DFT results

compound; space group; method; result
Ni6CuZn; P-6m2; DFT-r2SCAN; "interband ε2 (3 eV) 10; interband ε2 (5 eV) 8.3"
Ta13Nb3; Amm2; DFT-r2SCAN; "interband ε2 (0.5 eV) 18; interband ε2 (0.75 eV) 7.6; interband ε2 (1 eV) 7.0; interband ε2 (1.25 eV) 8.0; interband ε2 (1.5 eV) 7.8; interband ε2 (2 eV) 6.7"
Rb2AgCl2F2; I4/mmm; DFT-r2SCAN; "interband ε2 (3 eV) 1.6; interband ε2 (5 eV) 0.03"
Co2Pt3Cu; P4/mmm; DFT-r2SCAN; "interband ε2 (3 eV) 14; interband ε2 (5 eV) 5.5"
Ba3Au2; R-3c; DFT-r2SCAN; "interband ε2 (0.5 eV) 35; interband ε2 (0.75 eV) 27; interband ε2 (1 eV) 29; interband ε2 (1.25 eV) 24; interband ε2 (1.5 eV) 18; interband ε2 (2 eV) 6.3"
La3Zn4Si2; C2/m; DFT-r2SCAN; "interband ε2 (0.5 eV) 54; interband ε2 (0.75 eV) 32; interband ε2 (1 eV) 26; interband ε2 (1.25 eV) 18; interband ε2 (1.5 eV) 19; interband ε2 (2 eV) 18"
SrIrGa6; P4/mmm; DFT-r2SCAN; "interband ε2 (0.5 eV) 69; interband ε2 (0.75 eV) 58; interband ε2 (1 eV) 40; interband ε2 (1.25 eV) 26; interband ε2 (1.5 eV) 19; interband ε2 (2 eV) 17"
Zr6RhAs2; P-62m; DFT-r2SCAN; "interband ε2 (0.5 eV) 49; interband ε2 (0.75 eV) 42; interband ε2 (1 eV) 34; interband ε2 (1.25 eV) 34; interband ε2 (1.5 eV) 36; interband ε2 (2 eV) 20"
Hf3AlN; Cmcm; DFT-r2SCAN; "interband ε2 (0.5 eV) 30; interband ε2 (0.75 eV) 27; interband ε2 (1 eV) 19; interband ε2 (1.25 eV) 14; interband ε2 (1.5 eV) 15; interband ε2 (2 eV) 18"
TaAlSi; Fdd2; DFT-r2SCAN; "interband ε2 (3 eV) 14; interband ε2 (5 eV) 20"
LaNiRuAs2; P4/nmm; DFT-r2SCAN; "interband ε2 (0.5 eV) 30; interband ε2 (0.75 eV) 31; interband ε2 (1 eV) 24; interband ε2 (1.25 eV) 21; interband ε2 (1.5 eV) 20; interband ε2 (2 eV) 16"
RuPdGa2; P4/mmm; DFT-r2SCAN; "interband ε2 (0.5 eV) 7.9; interband ε2 (0.75 eV) 17; interband ε2 (1 eV) 17; interband ε2 (1.25 eV) 18; interband ε2 (1.5 eV) 23; interband ε2 (2 eV) 15"